DFT results

LAK gives WMo2N3 in C2/m a mean atomic volume of 10.3 Å3/atom.
MACE-MPA-0 (machine-learned potential) predicts that LaBi2TiO6 in P3m1, trigonal has a mean atomic volume of 14.8 Å3/atom.
WC predicts that NbZrN2 in P-6m2, hexagonal has a D(E) averaged from about 0.2 eV below to about 0.2 eV above EF of 0.376 states/eV per atom and a Fermi-surface average of vF of 4.332 10⁵ m/s.
DFT (PBEsol) predicts that Ag3Ni3In2Sb2 in Pmm2, orthorhombic has a D(E) averaged from about 0.2 eV below to about 0.2 eV above EF of 0.394 states/eV per atom.